First-principles data

r²SCAN on HSE06 geometries predicts that the (V(O) + V(Mg)) complex in magnesium oxide (MgO) (charge +1, spin 1/2, about C4v symmetry, nucleus: Mg with 6 O at 2.06 to 2.15 Å, 2.15 Å from the atom with the most spin, mean of 4 alike) has a quadrupole coupling eQVzz/h of ²⁵Mg of 2.17 MHz and a net spin on the atom (in its Voronoi cell) of -0.005 electrons.